DFT results

Crystal; Case; Functional; Remark; Thermodynamic transition level ε(+1/0) relative to the 4H-SiC valence band maximum [eV]; Thermodynamic transition level ε(0/-1) relative to the 4H-SiC valence band maximum [eV]
V-for-Si substitution in the near-interface region of SiO2 on polar-oriented 4H-SiC; site bound to 4 C in 4H-SiC, 1.3 Å from interface 2, where its (000-1) carbon face meets SiO2; TASK; one site in one model; 0.99; 2.08